Simulation summary

| crystal | space group | method | remark | mixing energy relative to Sc2Se2Te and Ga2Se2Te in the Immm structure [meV per atom] |
|---|---|---|---|---|
| ScGa3Se4Te2 | C2 | HSE12s | doubtful: it includes the strain energy of another functional's geometry | 56.00 |